crystal, space group, case, theory, remark, result
Cd4MnS5, I-4, "I substituting for S (next to 3 Cd and 1 Mn), 1 in 15", r2SCAN meta-GGA, -, a-axis lattice constant 9.314 Å; lattice constant c 5.895 Å; mean dopant–neighbour distance over the 4 closest atoms 2.971 Å; volumetric strain based on volume per atom 3.893 %
ScS (scandium monosulphide), P63/mmc, "(11-20) surface plane, 9.0 Å thick film", DFT-LDA, -, electronic DOS in a window of about ±0.4 eV centered on the Fermi energy 0.657 states/eV per atom
W2SSeTe2, P3m1, "Cl_S, sublattice concentration 1/4", rev-vdW-DF2, -, energy of substitution 1.38 eV
WPt2Ni, -, "(100) film, about 10 Å thick ({110} on the underlying tetragonal axes)", DFT (PBEsol), -, WF 5.40 eV
NaTlO2, I41/amd, -, DFT (PBEsol), -, volume per atom 13.5 Å³ per atom
Mo3Zn2N, P4132, -, r²SCAN+D3(BJ), -, E_f -0.23 eV per atom
RaCa2Sb2, P-3m1, -, HSE06 hybrid DFT, -, theoretical widest band gap in the vicinity of the Fermi level 1.869 eV; theoretical energy gap between occupied and unoccupied states 1.869 eV
ScRuPtSn(100) slab, I-4m2, 6.4 Å thick film, HSE06 hybrid DFT, doubtful: it includes the strain energy of another functional's geometry, surface energy σ 1.80 J/m^2